Si3As4 [#215] by r2SCAN meta-GGA → bulk modulus B 66 GPa